At the PET-OMat-S (machine-learned potential) level, Co8FeSe8 (Fm-3m) shows a ΔEf of -0.21 eV per atom.